r²SCAN-L predicts that Ru5CuAl6 (C2/m) has a mean density of states in a window of roughly ±0.4 eV centred on EF of 0.525 states/eV per atom.

r2SCAN meta-GGA predicts that Zn substituting for In (Zn(In)) (7-fold site) in Au5In3 (Cmcm) (1 in every 12 substituted) has a mean density of states in a window of roughly ±0.4 eV centred on EF of 0.297 states/eV per atom.